Calculations on Ir(acac)(CO)2 adsorbed on Ir(211) precovered with 2.2 B per nm² (1.82 nm² cell, acac: acetylacetonate) with optB88-vdW//rev-vdW-DF2 (remark: the same calculation in rev-vdW-DF2 missed its lab check on clean surfaces) yield an adsorption energy E_ads (negative = bound) of -3.54 eV.

Calculations on the transition state of the gas-phase oxidative addition Rh(C2H4)2(acac) + HF → RhH(C2H4)2(acac)F (singlet path; acac: acetylacetonate) with ωB97X-D3(BJ) yield an imaginary-mode wavenumber (magnitude) of 1039 1/cm and a q_Hirshfeld (first reactant fragment) of 0.27 e.

Calculations on substitutional H on an O site in amorphous In-Ga-Sn-Zn oxide, In:Ga:Sn:Zn = 2:1:1:2 (mean over sites, Fermi level at the conduction band minimum, against ½O2 and ½H2) with DD-PBE0 (remark: a learned potential made the glass; not checked against measurements) yield an E_f (q = +1) of 3.31 eV.

Calculations on Ru on Ti's site in rutile TiO2 (space group P42/mnm) (net spin 1 μB at charge +3 and 2 μB at charge +2) with HSE06 (remark: depends on the cell's size) yield a generalized coordinate change ΔQ, charge states +3/+2 of 2.00 amu^½ Å and a maximum ionic displacement between the +3 and +2 charge states of 0.11 Å.

Calculations on an ordered monolayer of the carboxylic acid C11H5F17O2 (R-COOH → RCOO* + ½ H2, R = 1H,1H,2H,2H-perfluorodecyl) on clean Nb(110) (3.26 molecules per nm², 1 per cell) with rev-vdW-DF2 (remark: a carboxylate has bent over, and binds through its carbon too) yield a number of gauche torsions along the tails, Ng of 0 per cell, an average number of molecule–surface bonds of 6 per molecule, a mean O_ads–Nb_surf bond length of 2.14 Å and a mean C_ads–Nb_surf bond length of 2.42 Å.

With transition-state theory on HSE06-D3(BJ)//r2SCAN+rVV10, we obtain for the etch step *OH + *OH → *O + H2O(g) (H2O forming from OH and a neighbouring OH; once the site has reacted with 2 HF) on clean bixbyite In2O3(111) surface (1.78 nm² cell) (remark: not checked against measurements; the initial surface may have a lower form; the products lie above the transition state) a log10(k/s⁻¹) for barrier crossing at 25 °C of -11.3, a log10(k/s⁻¹) for barrier crossing at 250 °C of -0.9 and a log10(k/s⁻¹) for barrier crossing at 600 °C of 4.6.

Calculations on the etch step (*Si)SiF3 + Cl(g) → *Si• + SiClF3(g) (Cl• breaking the last Si-Si back bond; once the site has reacted with 2 F2) on Si(111) with one F bonded to every outermost Si atom (1.15 nm² cell) with transition-state theory on HSE06-D3(BJ)//r2SCAN+rVV10 with a ωB97M-V cluster correction (remark: r2SCAN+rVV10 missed its lab check on barriers; an adsorbed atom starts beneath the surface; its electronic state is in doubt; semilocal DFT tends to lower or remove radicals' barriers; without the halogen atom's spin-orbit coupling) yield a log10 of the pseudo-first-order rate constant in s⁻¹ per free site, from the gas at 1 Torr and 25 °C of -0.8, a log10 of the pseudo-first-order rate constant in s⁻¹ per free site, from the gas at 1 Torr and 250 °C of 1.4 and a log10 of the pseudo-first-order rate constant in s⁻¹ per free site, from the gas at 1 Torr and 600 °C of 2.7.

Calculations on a near-interface Ge dangling bond with three Ge back-bonds at HfO2/Ge(001) (0.7 Å into the Ge from interface 2, the lower (001) face of Ge against HfO2, total charge 0, reaction: among the atoms of Ge• + HCl, a step that breaks Ge-Ge, Hf-O and O-H and forms Ge-H and Hf-Cl) with HISS (remark: one path at one site in one model; an end point may not be fully relaxed; not checked against measurements) yield an EIS relative to neutral DB + HCl(g) of -1.37 eV.

Calculations on interstitial B at the metastable form of the coincidence interface of Si-terminated NiSi2(111) with N-terminated TiN(111) (one solute atom per 0.88 nm², matched at 7:12 surface cells, rotated by 10.9°, TiN strained by -2.8% and -2.8%) with PBEsol (remark: the same calculation in r2SCAN missed its lab check; an idealized interface, with no sites tried inside the TiN; the clean interface may be only metastable; the conductor would break within itself first; the fracture surfaces are metastable) yield a free-surface minus interface segregation energy per solute atom (Rice-Wang, negative = embrittling), with the solute on the NiSi2 fracture surface of 0.68 eV.

Calculations on Fe on Ga's site next to interstitial Be in wurtzite GaN (space group P63mc) (charge +1, spin 2, about Cs symmetry) with HSE06 yield a total net spin on beryllium atoms of -0.01 electrons, a total net spin on iron atoms of 3.59 electrons, a total net spin on gallium atoms of 0.07 electrons and a total net spin on nitrogen atoms of 0.34 electrons.

Calculations on TiI4 adsorbed on Al-terminated γ-TiAl(110) precovered with 6.6 C2H5 per nm² (1.37 nm² cell) with rev-vdW-DF2 (remark: this method missed its lab check on clean surfaces; the surface itself rearranges; the program warned about an electronic state; may include a further rebuilding of the surface; it binds differently on the clean surface) yield an E_ads − E_ads(clean surface), positive if weaker of 0.34 eV.

With r2SCAN on HSE06 geometries, we obtain for Mg_{Ga}–In_{Ga} in β-gallium sesquioxide (space group C2/m) (charge 0, spin 1/2, on the Ga site with 6 O at a mean 2.00 Å and the Ga site with 6 O at a mean 2.00 Å, about C1 symmetry) a total net spin on gallium atoms of -0.02 electrons, a total net spin on indium atoms of 0.00 electrons, a total net spin on magnesium atoms of -0.01 electrons and a total net spin on oxygen atoms of 1.02 electrons.

With r2SCAN ΔSCF on r2SCAN+rVV10 geometries, we obtain for an Al atom (in C2H6Al; bonded to 2 C, and to 2 O of the surface) of the adsorbed product of the step AlMe3 → AlMe2* + Me* on clean wz-ZnO(10-10) surface (coverage 0.75 per nm²) (remark: its lab check passed, but had no case like this; its calibration, in a metal, may not carry over; the product may have lower forms) an Al 2p3/2 BE (vs. E_vac of the adsorbate-free surface, one-point calibration to experiment) of 78.60 eV.

Calculations on rock-salt MgO with 1 Al for Mg and 1 Li for Mg in 16 formula units (lowest arrangement found, stress-free, space group I4/mmm) with r2SCAN+rVV10 (remark: not checked against measurements) yield a VBM O fraction of 0.98, an O contribution to the conduction band minimum of 0.50, a Mg contribution to the conduction band minimum of 0.42 and an Al contribution to the conduction band minimum of 0.05.

Calculations on the etch step F2(g) → F (on a further Ge and a further Ge) + F (on the site's neighbour Ge), with the surface's Ge-Ge parted (the first reaction of F2 near the Si-Ge back bond of (*Ge)(*GeF)(*Si)SiF) on Si0.5Ge0.5(100)(2×1) with two F per dimer (one on each atom) (near the site: one Ge that starts bonded to Si at 2.39, Ge at 2.44, Ge at 2.44 and Ge at 2.45 Å, 1.22 nm² cell) with r2SCAN+rVV10 (remark: one random arrangement of the alloy) yield a Δμ⊥ per cell (initial surface → TS, outward positive) of -0.02 e Å, a net charge on the reacting Ge atom at the transition state from Hirshfeld population analysis of -0.02 e, a net charge on the reacting Si atom at the transition state from Hirshfeld population analysis of 0.21 e and a change Δp in the outward component of the cell's electric dipole moment from the starting surface to the final state with products adsorbed of -0.03 e Å.

Calculations on the gas-phase ligand exchange WOF4 + Ga(CH3)3 → WO(CH3)F3 + Ga(CH3)2F with PBE0-D3(BJ)//ωB97X-D3(BJ) (remark: not checked against measurements) yield a ΔrH(298 K) of 5.2 kJ/mol.

Calculations on the gas-phase dissociation Cu(acac)(NMe3) → Cu(NMe3) + acac (acac: acetylacetonato) with PBE0-D3(BJ)//ωB97X-D3(BJ) (remark: not checked against measurements) yield a bond strength (BDE, 0 K) of 3.94 eV.

Calculations on the reaction Ga(C2H5)3(g) → Ga(C2H5)2* + C2H5* (dissociative adsorption; Ga(C2H5)2 goes to the P atom and C2H5 to the In atom) at two bonded surface atoms (bare In and bare P) on clean InP(110) surface (1.47 nm² cell) with r2SCAN+rVV10 yield a Δμ⊥ per cell (TS minus unreacted surface, positive toward vacuum) of 0.29 e Å and a surface-normal dipole change per cell (outward positive), from the surface before the step to the adsorbed products of 0.38 e Å.

With harmonic transition-state theory on rev-vdW-DF2, we obtain for the reaction SiH2Cl2* → SiHCl2* + H* on Ru/Si-terminated CsCl-type RuSi(110) precovered with 7.2 Cl per nm² (0.97 nm² cell) (remark: this method missed its lab check on clean surfaces' barriers; the layer rearranges into a higher form than its reference, and a lower one may exist; the surface itself rearranges) a log10 k_fwd (s⁻¹) at 200 °C of 9.7, a log10 k_fwd (s⁻¹) at 300 °C of 10.3 and a log10 k_fwd (s⁻¹) at 400 °C of 10.8.

Calculations on the attack of HF(aq) that breaks the Si–N bond of Si(OH)3-NH2 (a cluster representing silicon nitride) (2 further explicit waters, etchant at 1 mol/L, associative path) with r2SCAN-D4/SMD//B3LYP-D4 (remark: this method missed its lab check; the change with temperature is unreliable; ωB97M-V's Si-N barriers are far below those from measured etch rates) yield a per-bond log10 TST rate (rate in s⁻¹) for 1 M etchant at T = 80 °C of 9.4.

Calculations on an O atom (bonded to N and Si of the surface) of adsorbed atomic O on β-Si3N4(10-10) with 4.5 NH2 and 4.5 NH per nm² (coverage 0.76 per nm²) with r2SCAN ΔSCF on r2SCAN+rVV10 geometries (remark: not checked against measurements; at best metastable, as a reacted form is lower; a bond of the surface opens; less sure, as electrons probably drifted into a level that the hole pulls down) yield a ΔBE(O 1s) vs. gas-phase H2O (reference O bonded to 2 H) of -3.47 eV and an electronic relaxation part of the oxygen 1s XPS shift, referenced to O attached to 2 H in H2O vapour of -3.64 eV.

Calculations on an O atom (bonded to 1 In and 2 Ga at 1.85 to 2.07 Å) in a-In-Ga-O (cation ratio In:Ga = 1:5) (defect-free, quenched sample 6) with r²SCAN (remark: such values missed their lab check; a learned potential made the glass) yield a NQCC C_Q for ¹⁷O of 5.94 MHz and a quadrupolar asymmetry parameter ηQ of 0.39.

With ωB97M-V//r2SCAN+rVV10, we obtain for the etch step PF3(g) → F (on 2 Zr) + PF2 (on 1 O and 1 Zr), with the surface's Zr-O parted (PF3 breaking its P-F bond) on bare monoclinic ZrO2(001) (1.07 nm² cell) (remark: not checked against measurements; the surface is metastable, as it has a lower form) an intrinsic barrier from the adsorbed state of 0.07 eV, an energy of the transition state relative to the isolated reactants of -0.73 eV, an Ea,rev of 2.53 eV and a largest cumulative energy rise between any state and a later one on the reaction pathway of 0.07 eV.

With HSE06 on r2SCAN geometries, we obtain for an O atom (bonded to 1 In and 3 Zn; 2.57 Å from the defect) at interstitial H (charge +1; as a hydroxyl; nearest metals Zn at 2.4 Å, Zn at 2.6 Å, In at 2.7 Å, In at 2.9 Å and In at 2.9 Å) in a-In-Zn-O (cation ratio In:Zn = 2:1) (remark: such values missed their lab check; a learned potential made the glass) a NQCC C_Q for ¹⁷O of -3.18 MHz.

With rev-vdW-DF2, we obtain for the band of the symmetric Si-C stretch of CH3 bonded to Si (mixed with the symmetric Si-O stretch of O bonded to two Si; one mode per cell) at the reacting site before the step O-SiMe3* + [AlMe2(OiPr)]2 → O-Al2Me3(OiPr)2* + SiMe4 (earlier: SiMe3(NMe2) binds at O-H and loses NMe2 as HNMe2) on alpha-cristobalite SiO2 (101) surface carrying 4.9 × 10¹⁴ single silanols/cm² (1.6 nm² cell) (remark: such values missed their lab check in r2SCAN+rVV10; less sure, as it couples to atoms that were held) a harmonic vibrational wavenumber ν̃ of 579 1/cm.

Calculations on Vac_{O}–Si_{Hf} in m-hafnium(IV) oxide (on the O site with 3 Hf neighbours at a mean 2.08 Å, net spin 0 μB at charge +2 and 1 μB at charge +1) with HISS (remark: one charge is never the lowest (negative U); such values missed their lab check) yield a Franck–Condon relaxation energy in charge state +2 after a vertical transition from charge state +1 of 1.54 eV, a Huang–Rhys factor S for relaxation in charge state +2 from the geometry of charge state +1 of 62, an effective phonon energy at charge +2, +2/+1 configuration coordinate of 22 meV, a Franck–Condon relaxation energy in charge state +1 after a vertical transition from charge state +2 of 1.40 eV, a Huang–Rhys factor S for relaxation in charge state +1 from the geometry of charge state +2 of 55 and an effective phonon energy at charge +1, +2/+1 configuration coordinate of 22 meV.

With HSE06-D3(BJ) on r2SCAN+rVV10 geometries, we obtain for graphene (free-standing) with a six-atom, single-ring vacancy, plus one N atom (remark: barely checked against measurements) an energy required to remove the atom from its most stable site to the free-atom state of 6.89 eV, an E(adsorbed) − E(sheet) − ½E(N2), deepest site of -2.02 eV and an energy of the deepest site relative to adsorption on the pristine sheet of -6.48 eV.

With LAK on r2SCAN geometries, we obtain for Sb-substituted α-Ga2O3 (R-3c, 1.56% Sb on the Ga site, 6.5×10²⁰ cm⁻³) (periodic array of neutral dopants, at the undoped r2SCAN lattice, no spin-orbit coupling) (remark: not checked against measurements) a host-core-aligned shift of the valence band maximum (VBM) with doping of -0.010 eV, a VBM spectral weight of 98 % and a Sb share of the VB edge of 0.2 %.

With transition-state theory with Eckart tunneling on CCSD(T)//ωB97X-D3(BJ), we obtain for the reaction of In(CH3)(NH2)2 with NH3 to form In(NH2)3 and CH4 in the gas phase (remark: the same calculation in ωB97M-V missed its lab check on rates; its basis overbinds saddles with such heavy atoms, so the barrier is probably too low) a decadic logarithm of the reaction rate constant in cm³ per molecule per second at 100 °C in the high-pressure limit of -27.2, a decadic logarithm of the reaction rate constant in cm³ per molecule per second at 200 °C in the high-pressure limit of -24.5, a decadic logarithm of the reaction rate constant in cm³ per molecule per second at 300 °C in the high-pressure limit of -22.6 and a decadic logarithm of the reaction rate constant in cm³ per molecule per second at 400 °C in the high-pressure limit of -21.2.

Calculations on polar Pca2₁ Hf0.5Zr0.5O2 with cation-site fractions of 6.25% Ba and 12.5% Ta (stress-free, one quasi-random Hf13Zr13Ta4Ba2O64 cell, uniform polarization reversal with the polar and spacer layers swapping roles) with PBEsol (remark: the same calculation in r2SCAN+rVV10 missed its lab check; another path to the same state is lower; real films switch at far lower fields) yield an Ec (intrinsic, max. path slope, forward) of 11.1 MV/cm and an intrinsic coercive field for backward switching, from the steepest slope of the energy path of 9.3 MV/cm.

With B3LYP-D4/C-PCM, we obtain for the TS of H3O⁺-assisted aqueous acid hydrolysis of the In–N bond in the In(OH)2(H2O)–NHIn(OH)2(H2O) cluster model of InN (3 further explicit waters, etchant at 1 mol/L, hydrolysis; at this point: In-N breaks and H transfer) a r(In–N_leaving) of 2.908 Å and an abs(ν_imag) of 152 1/cm.

With r2SCAN+rVV10, we obtain for a 5-atom Sb cluster on bare Ge(100), with buckled dimers (p(2×2)) (lowest flat-lying form) (remark: may include a change of the surface itself) a shortest Sb-Sb distance in the cluster of 2.81 Å, a shortest distance to a surface Ge atom of 2.62 Å, a Q_Bader of the cluster of 0.18 e, a net spin magnetization of the cluster by Hirshfeld partitioning of 0.8 μB and an adhesion energy relative to the free cluster frozen in its supported geometry (positive = bound) of 7.81 eV.